Relaxed structures from a DFT study of these cases:
- dicarbonyl(cyclopentadienyl)cobalt adsorbed on a full inhibitor layer of acetylacetone (enol) (bound by Hacac → C5H7O2* + ½ H2; 2.7 per nm²) on bare Co(0001)
- the reaction CoCp(CO)2 → Co(C5H5)(CO)* + CO* (CoCp(CO)2 = dicarbonyl(cyclopentadienyl)cobalt) at a full inhibitor layer of acetylacetone (enol) (bound by Hacac → C5H7O2* + ½ H2; 2.7 per nm²) on bare Co(0001)
- the reaction CoCp(CO)2 → Co(CO)2* + C5H5* (CoCp(CO)2 = dicarbonyl(cyclopentadienyl)cobalt) at a full inhibitor layer of acetylacetone (enol) (bound by Hacac → C5H7O2* + ½ H2; 2.7 per nm²) on bare Co(0001)
- the reaction [C5H7O2]* + CoCp(CO)2 → [C5H7O2]Co(C5H5)(CO)* + CO (CoCp(CO)2 = dicarbonyl(cyclopentadienyl)cobalt) at a full inhibitor layer of acetylacetone (enol) (bound by Hacac → C5H7O2* + ½ H2; 2.7 per nm²) on bare Co(0001)
- dicarbonyl(cyclopentadienyl)cobalt adsorbed on a full inhibitor layer of acetylacetone (enol) (bound by Hacac → C5H7O2* + ½ H2; 2.7 per nm²), less one molecule per cell, on bare Co(0001)
- the reaction CoCp(CO)2 → Co(C5H5)(CO)* + CO* (CoCp(CO)2 = dicarbonyl(cyclopentadienyl)cobalt) at a full inhibitor layer of acetylacetone (enol) (bound by Hacac → C5H7O2* + ½ H2; 2.7 per nm²), less one molecule per cell, on bare Co(0001)
- the reaction CoCp(CO)2 → Co(CO)2* + C5H5* (CoCp(CO)2 = dicarbonyl(cyclopentadienyl)cobalt) at a full inhibitor layer of acetylacetone (enol) (bound by Hacac → C5H7O2* + ½ H2; 2.7 per nm²), less one molecule per cell, on bare Co(0001)
- the reaction [C5H7O2]* + CoCp(CO)2 → [C5H7O2]Co(C5H5)(CO)* + CO (CoCp(CO)2 = dicarbonyl(cyclopentadienyl)cobalt) at a full inhibitor layer of acetylacetone (enol) (bound by Hacac → C5H7O2* + ½ H2; 2.7 per nm²), less one molecule per cell, on bare Co(0001)

They can include metastable forms and reference structures, such as a clean host or a free molecule. Learned potentials proposed many of the starting structures, and made any amorphous part.

A slab (C22Co113H26O8, net moment 200.1 μB), relaxed in r2SCAN+rVV10 with the first 56 atoms held:
169
Lattice="13.0347 0 0 -6.5174 11.2884 0 0 0 22.5" pbc="T T F"
Co 3.724 0.537 6
Co 10.242 0.537 6
Co -0.466 1.344 6
Co 6.052 1.344 6
Co 1.862 2.15 6
Co 8.38 2.15 6
Co 4.19 2.957 6
Co 10.707 2.957 6
Co 0 3.763 6
Co 6.517 3.763 6
Co 2.328 4.569 6
Co 8.845 4.569 6
Co -1.862 5.375 6
Co 4.655 5.375 6
Co 0.465 6.182 6
Co 6.983 6.182 6
Co -3.724 6.988 6
Co 2.793 6.988 6
Co -1.397 7.794 6
Co 5.121 7.794 6
Co 0.931 8.601 6
Co 7.448 8.601 6
Co -3.259 9.407 6
Co 3.259 9.407 6
Co -0.931 10.213 6
Co 5.586 10.213 6
Co -5.121 11.02 6
Co 1.397 11.02 6
Co 5.121 0.269 8.001
Co 11.638 0.269 8.001
Co 0.931 1.075 8.001
Co 7.448 1.075 8.001
Co 3.259 1.881 8.001
Co 9.776 1.881 8.001
Co -0.931 2.688 8.001
Co 5.586 2.688 8.001
Co 1.397 3.494 8.001
Co 7.914 3.494 8.001
Co 3.724 4.3 8.001
Co 10.242 4.3 8.001
Co -0.465 5.107 8.001
Co 6.052 5.107 8.001
Co 1.862 5.913 8.001
Co 8.38 5.913 8.001
Co -2.328 6.719 8.001
Co 4.19 6.719 8.001
Co 0 7.526 8.001
Co 6.517 7.526 8.001
Co -4.19 8.332 8.001
Co 2.328 8.332 8.001
Co -1.862 9.138 8.001
Co 4.655 9.138 8.001
Co 0.466 9.945 8.001
Co 6.983 9.945 8.001
Co -3.724 10.751 8.001
Co 2.793 10.751 8.001
Co 10.261 0.544 10.022
Co -0.472 1.356 10.032
Co 1.899 2.152 10.044
Co 10.718 2.978 10.011
Co 0.012 3.783 10.033
Co -1.832 5.377 10.035
Co 4.672 5.366 10.047
Co -3.722 6.985 10.013
Co -1.361 7.796 10.043
Co -3.257 9.425 10.002
Co -0.923 10.236 10.046
Co -5.126 11.01 10.044
Co 1.39 11.014 10.024
Co 3.75 0.554 10.124
Co 6.053 1.352 10.086
Co 8.39 2.167 10.071
Co 4.204 2.949 10.105
Co 6.546 3.734 10.091
Co 2.352 4.588 10.052
Co 8.838 4.564 10.081
Co 0.501 6.197 10.138
Co 6.989 6.209 10.062
Co 2.808 6.994 10.066
Co 5.138 7.81 10.104
Co 0.939 8.587 10.097
Co 7.426 8.606 10.057
Co 3.267 9.384 10.065
Co 5.597 10.213 10.108
Co 0.89 1.111 11.903
Co 1.379 3.517 11.911
Co 6.13 5.06 11.932
Co -2.364 6.734 11.888
Co -4.178 8.356 11.896
Co -1.909 9.153 11.893
Co 2.788 10.764 11.879
Co 11.625 0.323 12.019
Co 7.486 1.049 11.967
Co 9.85 1.897 11.963
Co -0.919 2.716 11.965
Co 3.773 4.308 12.003
Co 10.286 4.314 11.984
Co -0.488 5.104 12.042
Co 8.388 5.942 11.996
Co 4.229 6.665 11.986
Co 0.454 9.957 11.982
Co -3.762 10.766 11.985
Co 5.178 0.216 12.1
Co 5.654 2.652 12.102
Co 1.953 5.871 12.086
Co 6.574 7.512 12.121
Co 2.338 8.303 12.068
Co 4.575 9.19 12.115
Co 7.047 9.971 12.094
Co 3.146 1.882 12.161
Co -0.141 7.522 12.169
Co 7.997 3.475 12.343
C 8.653 1.886 13.472
C 9.092 4.746 13.506
O 4.93 7.796 13.531
O 4.102 3.011 13.574
O 0.661 8.764 13.584
O 5.284 10.451 13.629
O 3.054 0.431 13.672
O -0.034 6.082 13.705
C 4.287 0.064 14.049
O 8.125 0.916 14.045
C 1.265 5.866 14.003
C 2.184 6.976 14.041
C 7.027 8.828 14.002
C 6.549 10.2 14.033
C 5.19 2.456 14.129
O 8.868 5.827 14.075
C 6.14 7.689 14.098
C 1.856 8.375 14.067
C 5.309 1.03 14.186
Co 9.797 3.165 14.168
H 1.211 3.755 14.449
H -2.694 9.271 14.379
H 3.135 6.748 14.505
H 7.982 8.676 14.499
H -0.466 2.683 14.559
H 6.211 0.679 14.661
H 0.607 0.883 14.667
H 6.208 4.247 14.702
C -2.122 10.08 14.846
H 2.419 10.32 14.765
C 1.572 4.689 14.888
H -1.086 9.759 14.943
H 2.645 4.587 15.042
C -5.931 11.15 15.047
C -1.387 2.841 15.097
C 5.95 3.278 15.118
H 5.483 5.972 15.146
C 2.505 9.278 15.067
H 10.811 0.778 15.246
H 3.554 9.02 15.196
H -1.487 5.062 15.273
C 6.215 6.767 15.267
H -4.922 10.876 15.335
H 6.871 2.774 15.403
H 7.21 6.347 15.391
C 10.727 1.829 15.481
C -1.919 4.098 15.495
H -2.533 10.253 15.849
H 1.076 4.823 15.857
H 6.454 11.124 15.93
H 5.333 3.424 16.015
H 1.992 9.157 16.031
C 9.632 2.46 16.139
C 9.869 3.856 16.145
H 5.955 7.333 16.171
H 8.755 1.957 16.515
H 9.201 4.614 16.521

A slab (C22Co113H26O8, net moment 201.2 μB), relaxed in r2SCAN+rVV10 with the first 56 atoms held:
169
Lattice="13.0347 0 0 -6.5174 11.2884 0 0 0 22.5" pbc="T T F"
Co 3.724 0.537 6
Co 10.242 0.537 6
Co -0.466 1.344 6
Co 6.052 1.344 6
Co 1.862 2.15 6
Co 8.38 2.15 6
Co 4.19 2.957 6
Co 10.707 2.957 6
Co 0 3.763 6
Co 6.517 3.763 6
Co 2.328 4.569 6
Co 8.845 4.569 6
Co -1.862 5.375 6
Co 4.655 5.375 6
Co 0.465 6.182 6
Co 6.983 6.182 6
Co -3.724 6.988 6
Co 2.793 6.988 6
Co -1.397 7.794 6
Co 5.121 7.794 6
Co 0.931 8.601 6
Co 7.448 8.601 6
Co -3.259 9.407 6
Co 3.259 9.407 6
Co -0.931 10.213 6
Co 5.586 10.213 6
Co -5.121 11.02 6
Co 1.397 11.02 6
Co 5.121 0.269 8.001
Co 11.638 0.269 8.001
Co 0.931 1.075 8.001
Co 7.448 1.075 8.001
Co 3.259 1.881 8.001
Co 9.776 1.881 8.001
Co -0.931 2.688 8.001
Co 5.586 2.688 8.001
Co 1.397 3.494 8.001
Co 7.914 3.494 8.001
Co 3.724 4.3 8.001
Co 10.242 4.3 8.001
Co -0.465 5.107 8.001
Co 6.052 5.107 8.001
Co 1.862 5.913 8.001
Co 8.38 5.913 8.001
Co -2.328 6.719 8.001
Co 4.19 6.719 8.001
Co 0 7.526 8.001
Co 6.517 7.526 8.001
Co -4.19 8.332 8.001
Co 2.328 8.332 8.001
Co -1.862 9.138 8.001
Co 4.655 9.138 8.001
Co 0.466 9.945 8.001
Co 6.983 9.945 8.001
Co -3.724 10.751 8.001
Co 2.793 10.751 8.001
Co 10.239 0.539 10.006
Co -0.446 1.352 9.99
Co 8.368 2.162 10.046
Co 10.688 3.003 9.991
Co 0.007 3.791 10.039
Co 6.508 3.763 10.046
Co -3.704 6.997 10.033
Co -3.26 9.426 10.023
Co -0.91 10.232 10.039
Co 5.625 10.198 9.998
Co 3.76 0.554 10.122
Co 6.067 1.365 10.061
Co 1.892 2.152 10.064
Co 4.202 2.947 10.114
Co 2.335 4.581 10.072
Co 8.862 4.614 10.074
Co -1.865 5.396 10.106
Co 4.655 5.383 10.054
Co 0.485 6.194 10.117
Co 6.994 6.226 10.069
Co 2.788 6.999 10.071
Co -1.381 7.78 10.072
Co 5.129 7.797 10.074
Co 0.938 8.586 10.102
Co 7.431 8.604 10.1
Co 3.248 9.411 10.061
Co -5.101 11.026 10.066
Co 1.398 11.032 10.083
Co 11.648 0.225 11.87
Co 9.819 1.871 11.949
Co -0.98 2.626 11.92
Co 7.946 3.531 11.942
Co 6.085 5.12 11.928
Co -4.181 8.334 11.932
Co -1.872 9.156 11.891
Co 4.656 9.224 11.949
Co 0.87 1.085 11.99
Co 1.349 3.454 12.018
Co 3.743 4.315 12.019
Co -0.502 5.048 12.047
Co 8.349 5.941 12.042
Co 4.208 6.698 11.997
Co 0.472 9.959 12.012
Co -3.743 10.735 12.021
Co 2.818 10.792 12.05
Co 5.236 0.229 12.074
Co 7.522 1.079 12.122
Co 5.677 2.674 12.096
Co 10.255 4.253 12.101
Co 1.928 5.866 12.091
Co -2.356 6.734 12.058
Co -0.074 7.52 12.138
Co 2.393 8.355 12.073
Co 7.024 9.994 12.065
Co 3.175 1.866 12.155
Co 6.518 7.555 12.171
C 0.278 2.637 13.31
C 8.925 1.065 13.378
O 3.318 0.429 13.649
O 4.053 3.047 13.574
O 0.362 6.053 13.639
O 5.122 8.226 13.566
O 0.676 8.73 13.606
Co 11.245 1.368 13.899
C 2.453 7.135 13.934
C 4.597 0.158 14
C 8.526 5.569 14.039
C -3.719 6.781 13.968
C 1.929 8.486 14.04
C 5.554 1.235 14.059
C 5.24 2.644 14.063
C 9.458 4.459 14.106
C -2.252 4.988 14.13
C 1.618 5.96 14.072
C -2.329 6.434 14.092
H -4.095 7.759 14.244
C 6.3 8.312 14.173
C 7.046 9.588 14.185
H 3.425 7.026 14.402
O -0.055 2.459 14.491
H 9.193 3.478 14.479
H -1.389 4.445 14.487
H 7.54 5.523 14.464
H -1.573 7.085 14.507
H -4.958 9.425 14.501
H -2.278 9.394 14.502
H 6.484 0.987 14.562
O 9.221 1.16 14.579
H 5.742 4.579 14.755
C -1.754 10.265 14.91
C 6.518 10.705 14.934
O 5.303 11.052 14.933
H 1.495 4.003 14.97
H -0.706 10.004 15.047
H 2.032 10.372 15.042
C 5.87 3.544 15.073
C 1.951 4.973 15.144
C 2.44 9.369 15.129
H 3.527 9.438 15.119
H 6.93 3.322 15.202
H 3.03 4.849 15.219
H 1.823 0.494 15.253
H 5.88 6.515 15.288
C 6.375 7.476 15.422
C 0.969 0.133 15.833
H 7.391 7.327 15.781
H -2.2 10.503 15.884
H 5.371 3.416 16.042
H 1.577 5.365 16.099
H 2.126 8.95 16.094
H 5.827 8.026 16.2
H 0.485 0.96 16.341
H -5.16 10.706 16.564

A slab (C15Co112H21O6, net moment 200.8 μB), relaxed in r2SCAN+rVV10 with the first 56 atoms held:
154
Lattice="13.0347 0 0 -6.5174 11.2884 0 0 0 25" pbc="T T F"
Co 3.724 0.537 6
Co 10.242 0.537 6
Co -0.466 1.344 6
Co 6.052 1.344 6
Co 1.862 2.15 6
Co 8.38 2.15 6
Co 4.19 2.957 6
Co 10.707 2.957 6
Co 0 3.763 6
Co 6.517 3.763 6
Co 2.328 4.569 6
Co 8.845 4.569 6
Co -1.862 5.375 6
Co 4.655 5.375 6
Co 0.465 6.182 6
Co 6.983 6.182 6
Co -3.724 6.988 6
Co 2.793 6.988 6
Co -1.397 7.794 6
Co 5.121 7.794 6
Co 0.931 8.601 6
Co 7.448 8.601 6
Co -3.259 9.407 6
Co 3.259 9.407 6
Co -0.931 10.213 6
Co 5.586 10.213 6
Co -5.121 11.02 6
Co 1.397 11.02 6
Co 5.121 0.269 8.001
Co 11.638 0.269 8.001
Co 0.931 1.075 8.001
Co 7.448 1.075 8.001
Co 3.259 1.881 8.001
Co 9.776 1.881 8.001
Co -0.931 2.688 8.001
Co 5.586 2.688 8.001
Co 1.397 3.494 8.001
Co 7.914 3.494 8.001
Co 3.724 4.3 8.001
Co 10.242 4.3 8.001
Co -0.465 5.107 8.001
Co 6.052 5.107 8.001
Co 1.862 5.913 8.001
Co 8.38 5.913 8.001
Co -2.328 6.719 8.001
Co 4.19 6.719 8.001
Co 0 7.526 8.001
Co 6.517 7.526 8.001
Co -4.19 8.332 8.001
Co 2.328 8.332 8.001
Co -1.862 9.138 8.001
Co 4.655 9.138 8.001
Co 0.466 9.945 8.001
Co 6.983 9.945 8.001
Co -3.724 10.751 8.001
Co 2.793 10.751 8.001
Co 10.25 0.547 10.028
Co -0.449 1.362 10.039
Co 8.394 2.156 10.038
Co 10.708 2.964 10.038
Co 0 3.79 10.043
Co 6.518 3.752 10.04
Co 8.857 4.584 10.03
Co 4.659 5.363 10.044
Co 6.992 6.202 10.05
Co -3.723 7.01 10.04
Co -1.363 7.795 10.05
Co 5.142 7.794 10.041
Co -3.272 9.425 10.046
Co 3.251 9.396 10.044
Co 1.402 11.016 10.046
Co 3.742 0.555 10.124
Co 6.052 1.352 10.054
Co 1.884 2.142 10.076
Co 4.207 2.944 10.137
Co 2.348 4.587 10.063
Co -1.84 5.383 10.054
Co 0.487 6.193 10.148
Co 2.787 6.999 10.053
Co 0.942 8.59 10.13
Co 7.444 8.619 10.106
Co -0.913 10.238 10.059
Co 5.619 10.22 10.057
Co -5.119 11.028 10.133
Co 11.593 0.284 11.93
Co -0.954 2.706 11.94
Co 1.36 3.511 11.923
Co 7.95 3.507 11.946
Co 6.088 5.104 11.931
Co -2.379 6.723 11.934
Co 4.247 6.715 11.936
Co -1.879 9.137 11.908
Co 4.653 9.148 11.922
Co 2.827 10.766 11.939
Co 7.517 1.085 11.951
Co 9.784 1.902 11.977
Co 3.739 4.33 12.042
Co 10.243 4.305 11.963
Co 8.391 5.88 11.955
Co -4.155 8.32 12.01
Co 0.495 9.986 12.023
Co -3.69 10.719 12.038
Co 5.215 0.259 12.082
Co 0.849 1.141 12.055
Co 5.71 2.687 12.09
Co -0.514 5.089 12.071
Co 1.943 5.887 12.097
Co 6.507 7.477 12.062
Co 2.42 8.315 12.104
Co 3.17 1.923 12.169
Co -0.111 7.552 12.17
Co 6.921 9.98 12.177
O 3.497 0.47 13.612
O 0.084 6.143 13.649
O 7.405 8.547 13.559
O 0.751 8.784 13.605
O 3.932 3.158 13.657
O -5.737 11.264 13.689
C 4.765 0.323 14.043
C 5.63 1.481 14.025
C 5.204 2.866 14.015
C 1.353 5.913 14.04
C 1.969 8.417 14.048
C 2.297 7.009 14.05
H 6.605 1.315 14.478
H 3.252 6.773 14.513
H 0.992 3.887 14.602
H 5.692 4.866 14.573
H -1.984 9.571 14.648
H 2.556 10.39 14.635
C 7.622 8.622 14.842
C 5.859 3.849 14.939
C -5.477 11.105 14.931
H 6.933 3.674 15.011
C 1.536 4.758 14.977
H 8.591 6.751 15.035
C 2.655 9.36 14.989
C -1.513 10.492 15.005
H 2.586 4.495 15.091
H 3.716 9.123 15.075
H -0.45 10.307 15.144
H 1.978 1.67 15.303
H 6.882 6.724 15.42
C 7.795 7.315 15.534
C -5.342 9.833 15.515
H 0.254 1.647 15.642
C 1.176 1.064 15.734
H 5.415 3.763 15.94
H 1.116 5.026 15.955
H 2.195 9.285 15.983
H -1.964 10.753 15.973
H 8.028 7.434 16.59
H -5.147 9.796 16.579
H 1.381 0.864 16.784

A slab (C22Co113H26O8, net moment 201.5 μB), relaxed in r2SCAN+rVV10 with the first 56 atoms held:
169
Lattice="13.0347 0 0 -6.5174 11.2884 0 0 0 22.5" pbc="T T F"
Co 3.724 0.537 6
Co 10.242 0.537 6
Co -0.466 1.344 6
Co 6.052 1.344 6
Co 1.862 2.15 6
Co 8.38 2.15 6
Co 4.19 2.957 6
Co 10.707 2.957 6
Co 0 3.763 6
Co 6.517 3.763 6
Co 2.328 4.569 6
Co 8.845 4.569 6
Co -1.862 5.375 6
Co 4.655 5.375 6
Co 0.465 6.182 6
Co 6.983 6.182 6
Co -3.724 6.988 6
Co 2.793 6.988 6
Co -1.397 7.794 6
Co 5.121 7.794 6
Co 0.931 8.601 6
Co 7.448 8.601 6
Co -3.259 9.407 6
Co 3.259 9.407 6
Co -0.931 10.213 6
Co 5.586 10.213 6
Co -5.121 11.02 6
Co 1.397 11.02 6
Co 5.121 0.269 8.001
Co 11.638 0.269 8.001
Co 0.931 1.075 8.001
Co 7.448 1.075 8.001
Co 3.259 1.881 8.001
Co 9.776 1.881 8.001
Co -0.931 2.688 8.001
Co 5.586 2.688 8.001
Co 1.397 3.494 8.001
Co 7.914 3.494 8.001
Co 3.724 4.3 8.001
Co 10.242 4.3 8.001
Co -0.465 5.107 8.001
Co 6.052 5.107 8.001
Co 1.862 5.913 8.001
Co 8.38 5.913 8.001
Co -2.328 6.719 8.001
Co 4.19 6.719 8.001
Co 0 7.526 8.001
Co 6.517 7.526 8.001
Co -4.19 8.332 8.001
Co 2.328 8.332 8.001
Co -1.862 9.138 8.001
Co 4.655 9.138 8.001
Co 0.466 9.945 8.001
Co 6.983 9.945 8.001
Co -3.724 10.751 8.001
Co 2.793 10.751 8.001
Co 10.26 0.543 10.031
Co 6.043 1.342 10.044
Co -0.47 1.355 10.021
Co 1.896 2.148 10.043
Co 8.395 2.139 10.032
Co 6.528 3.744 10.046
Co 0.014 3.776 10.019
Co 2.349 4.583 10.043
Co 4.66 5.385 10.036
Co -3.707 6.984 10.047
Co -3.264 9.426 10.022
Co -5.116 11.019 10.038
Co 1.388 10.999 10.021
Co 3.745 0.555 10.108
Co 4.205 2.948 10.096
Co 10.699 2.99 10.072
Co 8.872 4.578 10.085
Co -1.855 5.366 10.099
Co 0.493 6.187 10.125
Co 6.992 6.221 10.059
Co 2.799 7 10.065
Co -1.385 7.765 10.067
Co 5.137 7.82 10.106
Co 0.93 8.581 10.097
Co 7.43 8.602 10.053
Co 3.264 9.387 10.077
Co -0.929 10.22 10.053
Co 5.602 10.217 10.111
Co 0.894 1.097 11.907
Co 7.479 1.055 11.926
Co -0.933 2.701 11.939
Co 1.379 3.5 11.903
Co 6.093 5.087 11.905
Co -4.174 8.361 11.911
Co -1.893 9.112 11.909
Co 2.769 10.792 11.904
Co 11.592 0.335 12.026
Co 9.779 1.903 12.019
Co 7.939 3.47 11.977
Co 3.765 4.321 11.986
Co -0.493 5.044 12.033
Co 8.327 5.914 11.991
Co 4.231 6.69 11.984
Co 0.469 9.949 11.998
Co -3.728 10.744 11.996
Co 5.201 0.226 12.071
Co 3.174 1.902 12.138
Co 5.677 2.663 12.059
Co 1.967 5.866 12.067
Co -2.391 6.702 12.071
Co 6.563 7.552 12.14
Co 2.337 8.306 12.074
Co 4.57 9.223 12.129
Co 7.069 9.994 12.062
Co -0.135 7.49 12.167
Co 10.242 4.295 12.314
C 9.474 3.043 13.509
O 3.437 0.462 13.597
O 4.083 3.099 13.562
C -3.28 5.859 13.582
O 4.969 7.859 13.562
O 0.705 8.695 13.57
O 0.063 6.04 13.659
O 5.183 10.53 13.66
C 4.7 0.239 14.017
C 5.635 1.335 14.027
C 5.3 2.737 14.016
C 1.369 5.797 13.998
O 8.587 5.922 14.021
C 7.019 8.999 13.989
C 6.49 10.362 13.954
C 2.244 6.928 14.088
C 1.898 8.326 14.076
C 6.147 7.864 14.182
H 1.105 3.703 14.383
H 0.294 1.109 14.529
H 6.597 1.11 14.484
H 6.014 4.687 14.457
H 3.208 6.716 14.534
H -5.057 8.904 14.496
H -2.132 9.477 14.549
Co -1.705 6.055 14.559
O 9.229 2.879 14.661
H 2.434 10.31 14.676
H 2.703 4.336 14.81
C 1.639 4.563 14.806
C 0.546 0.105 14.883
C 5.999 3.698 14.915
C -1.634 10.37 14.94
H 1.627 0.017 14.967
C 2.515 9.284 15.045
H 7.027 3.394 15.106
H -0.578 10.142 15.074
H 3.565 9.059 15.214
C 6.241 7.058 15.436
H 5.455 6.307 15.459
H 7.211 6.578 15.547
H 1.298 4.682 15.837
H 5.462 3.765 15.871
H -2.077 10.613 15.916
H -6.427 11.265 15.872
H -3.616 7.469 16.031
H 1.98 9.216 16.002
H 9.493 4.769 16.19
C -2.738 6.866 16.203
C -2.703 5.437 16.297
H 6.091 7.735 16.285
C -1.416 7.344 16.384
H -1.098 8.372 16.367
C -1.357 5.05 16.519
H -1.005 4.034 16.615
C -0.577 6.23 16.591
H 0.492 6.29 16.722

A slab (C21Co113H26O7, net moment 199.9 μB), relaxed in r2SCAN+rVV10 with the first 56 atoms held:
167
Lattice="13.0347 0 0 -6.5174 11.2884 0 0 0 22.5" pbc="T T F"
Co 3.724 0.537 6
Co 10.242 0.537 6
Co -0.466 1.344 6
Co 6.052 1.344 6
Co 1.862 2.15 6
Co 8.38 2.15 6
Co 4.19 2.957 6
Co 10.707 2.957 6
Co 0 3.763 6
Co 6.517 3.763 6
Co 2.328 4.569 6
Co 8.845 4.569 6
Co -1.862 5.375 6
Co 4.655 5.375 6
Co 0.465 6.182 6
Co 6.983 6.182 6
Co -3.724 6.988 6
Co 2.793 6.988 6
Co -1.397 7.794 6
Co 5.121 7.794 6
Co 0.931 8.601 6
Co 7.448 8.601 6
Co -3.259 9.407 6
Co 3.259 9.407 6
Co -0.931 10.213 6
Co 5.586 10.213 6
Co -5.121 11.02 6
Co 1.397 11.02 6
Co 5.121 0.269 8.001
Co 11.638 0.269 8.001
Co 0.931 1.075 8.001
Co 7.448 1.075 8.001
Co 3.259 1.881 8.001
Co 9.776 1.881 8.001
Co -0.931 2.688 8.001
Co 5.586 2.688 8.001
Co 1.397 3.494 8.001
Co 7.914 3.494 8.001
Co 3.724 4.3 8.001
Co 10.242 4.3 8.001
Co -0.465 5.107 8.001
Co 6.052 5.107 8.001
Co 1.862 5.913 8.001
Co 8.38 5.913 8.001
Co -2.328 6.719 8.001
Co 4.19 6.719 8.001
Co 0 7.526 8.001
Co 6.517 7.526 8.001
Co -4.19 8.332 8.001
Co 2.328 8.332 8.001
Co -1.862 9.138 8.001
Co 4.655 9.138 8.001
Co 0.466 9.945 8.001
Co 6.983 9.945 8.001
Co -3.724 10.751 8.001
Co 2.793 10.751 8.001
Co 10.263 0.539 10.041
Co -0.473 1.36 10.041
Co 8.394 2.15 10.02
Co 0.018 3.765 10.032
Co 6.511 3.752 10.042
Co 4.659 5.385 10.042
Co -1.368 7.785 10.031
Co 7.426 8.609 10.049
Co -3.264 9.426 10.013
Co -0.923 10.234 10.042
Co -5.119 11.019 10.046
Co 1.393 11.013 10.028
Co 3.752 0.553 10.122
Co 6.046 1.359 10.071
Co 1.901 2.144 10.053
Co 4.196 2.947 10.107
Co 10.711 2.981 10.058
Co 2.348 4.584 10.057
Co 8.862 4.596 10.055
Co -1.825 5.368 10.081
Co 0.503 6.193 10.126
Co 7.003 6.219 10.078
Co -3.71 6.98 10.052
Co 2.803 6.999 10.068
Co 5.138 7.819 10.107
Co 0.942 8.595 10.089
Co 3.266 9.391 10.076
Co 5.599 10.219 10.123
Co 0.888 1.109 11.916
Co 7.491 1.075 11.95
Co 9.771 1.902 11.94
Co 1.403 3.5 11.919
Co 7.943 3.487 11.922
Co 6.115 5.101 11.919
Co -4.172 8.352 11.901
Co -1.899 9.125 11.886
Co 2.76 10.781 11.916
Co 11.598 0.333 12.038
Co -0.935 2.732 11.986
Co 3.78 4.315 12
Co -2.36 6.708 11.979
Co 4.223 6.678 11.99
Co 0.459 9.956 11.998
Co -3.748 10.753 12.003
Co 5.209 0.21 12.079
Co 5.672 2.665 12.084
Co 10.252 4.289 12.056
Co -0.435 5.064 12.058
Co 1.943 5.872 12.087
Co 8.369 5.906 12.069
Co -0.148 7.486 12.121
Co 6.573 7.543 12.129
Co 2.32 8.296 12.064
Co 4.555 9.213 12.129
Co 7.059 9.982 12.076
Co 3.182 1.889 12.171
C -2.98 5.786 13.549
O 4.911 7.826 13.543
O 4.205 3.029 13.601
O 0.568 8.708 13.561
O 3.266 0.437 13.653
O 5.188 10.503 13.665
O -0.085 5.948 13.821
C 4.516 0.083 14.018
C 1.272 5.794 13.997
C 2.127 6.966 14.046
C 1.773 8.354 14.05
C 6.977 8.917 14.025
C 6.481 10.283 13.992
C 5.536 1.083 14.083
C 5.353 2.514 14.076
O 8.957 6.109 14.06
C 6.122 7.759 14.115
Co -1.663 4.675 14.286
H 1.374 3.686 14.448
H -2.456 9.309 14.439
H 6.467 0.756 14.538
H 0.49 1.013 14.477
H 10.98 1.778 14.545
H 3.093 6.773 14.496
H 7.939 8.792 14.516
H 6.486 4.269 14.592
H 2.302 10.339 14.643
C 1.751 4.638 14.829
H 2.838 4.592 14.813
C 0.556 0.013 14.919
H 8.96 3.53 14.878
C -1.905 10.147 14.881
C 6.141 3.34 15.043
C 2.399 9.314 15.012
H -0.872 9.838 15.026
C 11.026 2.706 15.097
H 5.556 5.97 15.089
H -4.918 11.093 15.139
H 3.455 9.098 15.157
C 9.95 3.623 15.293
C 6.232 6.806 15.256
H 7.008 2.783 15.394
H 7.249 6.445 15.392
H 13.006 0.016 15.848
H 0.09 2.763 15.807
C -0.881 3.223 15.768
H 5.513 3.58 15.911
H 1.418 4.756 15.866
H -2.354 10.372 15.857
H 1.884 9.242 15.979
C -2.616 4.689 16.128
H 5.917 7.323 16.172
C -1.254 4.448 16.395
H -3.192 5.545 16.441
H -0.601 5.099 16.957
